* the reaction SiBrCH3* → CH3* + SiBr* on Si-terminated C54-TiSi2(111): rev-vdW-DF2 C-Si bond length in the transition state (breaking bond) 2.34 Å, magnitude of the imaginary frequency at the transition state in the rigid-slab approximation 204 1/cm, net QTAIM charge on the adsorbate in the transition state -0.52 e, ZPE difference between transition state and initial state -0.05 eV
* a-InGaZnO₄ model prepared by cooling at 270 K/ps, Zn atom (with a share of the trapped electrons; neighbours O at 2.13, 2.15, 2.17 and 2.18 Å; nearest metal In at 2.64 Å; 2.59 Å from the defect) at interstitial H (charge -1; as a hydroxyl; nearest metals Ga at 2.5 Å, Ga at 2.6 Å, Zn at 2.6 Å, Ga at 2.8 Å and Zn at 2.9 Å): DFT (r2SCAN) (remark: not checked against measurements; a learned potential made the glass; it may ionize in a larger cell; metals trap two of the electrons, and in HSE06 such forms are almost never as stable as charge +1; without the cell's charged background, about 0.2 eV higher per unit of positive charge; with the core hole its sign may differ) initial-state Zn 1s core-level binding energy shift relative to the Zn average in the defect-free film 0.82 eV, defect-induced initial-state shift in the Zn 1s binding energy of the same atom 0.43 eV
* (La, Ta)-codoped t-ZrO₂ (P42/nmc) with dopants on 3.12% and 3.12% of cation sites, respectively, stress-free, one quasi-random Zr30LaTaO64 cell: DFT-PBEsol (remark: not checked against measurements) ε_∞ (mean) 5.58
* two-atom system of uncharged Sb and La in free space, lowest electronic state found, spin-unrestricted: scalar-relativistic r2SCAN expectation value of S² at a separation of 1.4 Å 2.01, expectation value of S² at a separation of 1.5 Å 2.01, expectation value of S² at a separation of 1.6 Å 2.01, expectation value of S² at a separation of 1.8 Å 2.01, expectation value of S² at a separation of 2 Å 2.01, expectation value of S² at a separation of 2.2 Å 0.00
* silicon-I, Siᵢ center, charge +1, spin 1/2, about C3v symmetry, nucleus: Si with 5 Si at 2.35 to 2.47 Å, 2.41 Å from the atom with the most spin, mean of 3 alike: DD-PBE0 on HSE06 geometries (remark: this charge is never the stable one; the isotropic part lacks core polarization) ²⁹Si Fermi contact term -38.4 MHz, anisotropic ²⁹Si hyperfine constant b (A∥ = a + 2b) -3.00 MHz
* dissociation of rearranged CoCl₃⁺ into CoCl₂⁺ and Cl in the gas phase: ωB97M-V//ωB97X-D3(BJ) (remark: not checked against measurements) dissociation energy D_0 1.88 eV
* thermal ALD of RhAl on the Al/Rh-terminated (110) surface of RhAl (first half-cycle Rh(CH₂CHCH₂)₃, second half-cycle AlH₃(N(CH₃)₃)), doses: 10 Pa for 2 s then 100 Pa for 10 s, with 5 s purges: a mean-field microkinetic model on RPBE//rev-vdW-DF2 (worse than guessing on published processes) (remark: this model missed its lab check; the model has no sink for the precursor's carbon, so any that stays limits growth; the cycles deposit an excess of the co-reactant's metal, with solid C favoured; the co-reactant alone keeps depositing its own metal) net number of Al atoms deposited per unit area per cycle at 100 °C 26 atoms/nm², net number of Rh atoms deposited per unit area per cycle at 100 °C 0.00 atoms/nm², net number of Al atoms deposited per unit area per cycle at 400 °C 1.1e+07 atoms/nm², net number of Rh atoms deposited per unit area per cycle at 400 °C 0.00 atoms/nm²
* CH₃C(O)₂CHC(CH₃)O* on Mo(321): rev-vdW-DF2 (remark: some starts fell apart, so it may be short-lived) net adsorbate charge (Bader partitioning of the electron density) -1.81 e, work function change upon adsorption at one adsorbate per 1.11 nm² -0.49 eV, wavenumber of the stiffest harmonic adsorbate mode 3099 1/cm
* gas-phase reaction Si(tBu)(NMe2)3 → SiH(NMe2)3 + Me2C=CH2: r2SCAN-D4//PBE0-D3(BJ) (remark: not checked against measurements) ΔH_rxn at 298 K 87.0 kJ mol⁻¹
* Ru(0001) with one fcc-bound H atom per top-layer Ru atom, surface Ru atom (bonded to 2 H and 9 Ru, and to Br of the adsorbate; level with the adsorbate-free surface's top heavy atom; one of 3 alike) beside adsorbed atomic Br, coverage 0.99 per nm²: r2SCAN on r2SCAN+rVV10 geometries (remark: a bond of the surface opens) Bader effective charge of ruthenium in the ground state 0.19 e, atoms-in-molecules (AIM) charge on Ru with the core vacancy present and its charge counted -0.12 e
* clean Cu(111), reaction [C4H6O2]H* + RuO4 → [C4H6O2]ORuO2(OH)* at a full inhibitor layer of butanoic acid (bound by nPrCOOH → C4H7O2* + ½ H2; 6.1 per nm²), 1.48 nm² cell: rev-vdW-DF2//r2SCAN+rVV10 (remark: not checked against measurements; an unconfirmed saddle) energy of the transition state with respect to the separated reactants 0.70 eV
* polar o-phase (Pca21) HfO₂ (111) film with 3 layers of metal ions and vacuum on both sides, polar axis c, 1×2 cell, with 1 × (O²⁻ added on the positive face and O²⁻ taken off on the negative face) per 90 Å² cell: HSE06 on r2SCAN+rVV10 geometries (remark: not checked against measurements; the k-mesh can miss a band edge) ionization energy at the positive polar face 7.65 eV, VBM depth below the vacuum level of the negative polar face 7.42 eV, EA (positive polar face) 2.09 eV, electron affinity of the negative polar surface 1.86 eV, calculated bandgap (counting any surface states) 5.55 eV